| crystal | space group | method | density of states N(E) averaged over approximately E$_{F}$ ± 0.4 eV [states/eV per atom] | spin polarization around the Fermi energy [%] | largest single-site spin moment (m$_{max}$) [μ_B] |
|---|---|---|---|---|---|
| iron cobalt silicide Fe$_{3}$CoSi$_{4}$ | No. 146 | HSE06 | 0.197 | 29.09 | 1.796 |